PBE predicts that the tin lead silicide Sn2PbSi5 in Cm (lattice parameters set to Sn2GeSi5 values) has an avg. NN distance r_NN of 2.441 angstrom and an average nearest-neighbor distance at the 4-coordinate Pb site of 2.635 angstrom.
PBE gives the gold gallium selenide AuGaSe2 in P3m1 (lattice parameters set to AuInSe2 values) an avg. NN distance r_NN of 2.551 angstrom and an average nearest-neighbor distance at the 4-coordinate Ga site of 2.629 angstrom.
PBEsol predicts that a sheet of ScNbSe6 has an avg. NN distance r_NN of 2.552 angstrom, a thickness t measured between outermost atomic centres of 6.490 angstrom, a lattice parameter along the a axis of 3.479 angstrom, a lattice parameter b of 5.236 angstrom and an average nearest-neighbor distance at the 8-coordinate Sc site of 2.751 angstrom.
PBE predicts that CaMnCo10 in P6/mmm (on the lattice of CaTiCo10) has an avg. NN distance r_NN of 2.465 angstrom and an average nearest-neighbor distance at the 18-coordinate Mn site of 2.985 angstrom.
r2SCAN predicts that the magnesium zinc oxide Mg2Zn5O7 in R3m (+1% (10-10) biaxial strain, out-of-plane dimension fixed) has an avg. NN distance r_NN of 1.984 angstrom, a min. Mg–1NN distance of 1.974 angstrom and a longest center-to-vertex distance in the Mg coordination polyhedron of 1.990 angstrom.
PBEsol predicts that Cd3Pb2S4Se in Imm2 (lattice parameters set to Pb2Zn3S4Se values) has an avg. NN distance r_NN of 2.502 angstrom and an average nearest-neighbor distance at the 4-coordinate Cd site of 2.431 angstrom.
PBE gives wurtzite AlAs (lattice parameters set to GaAs values) an avg. NN distance r_NN of 2.485 angstrom and an average nearest-neighbor distance at the 4-coordinate Al site of 2.488 angstrom.
PBEsol predicts that TaHfCN in R3m (on the lattice of TaNbCN) has an avg. NN distance r_NN of 2.195 angstrom and an average nearest-neighbor distance at the 6-coordinate Hf site of 2.230 angstrom.
PBEsol predicts that the potassium zinc hydride K3ZnH5 in I4/mcm (+1.5% (100) biaxial strain, out-of-plane dimension fixed) has an avg. NN distance r_NN of 2.131 angstrom, a min. Zn–1NN distance of 1.648 angstrom and a longest center-to-vertex distance in the Zn coordination polyhedron of 1.648 angstrom.
PBE gives α-GaN (+2.4% (10-10) biaxial strain, out-of-plane dimension fixed) an avg. NN distance r_NN of 1.989 angstrom, a min. Ga–1NN distance of 1.989 angstrom and a longest center-to-vertex distance in the Ga coordination polyhedron of 2.017 angstrom.
PBEsol gives Zn4PbSe3Te2 in R3m (lattice parameters set to CdZn4Se3Te2 values) an avg. NN distance r_NN of 2.501 angstrom and an average nearest-neighbor distance at the 4-coordinate Pb site of 3.001 angstrom.
PBE predicts that WC-type NbN (-3.6% (10-10) biaxial strain, out-of-plane dimension fixed) has an avg. NN distance r_NN of 2.172 angstrom, a min. Nb–1NN distance of 2.172 angstrom and a longest center-to-vertex distance in the Nb coordination polyhedron of 2.191 angstrom.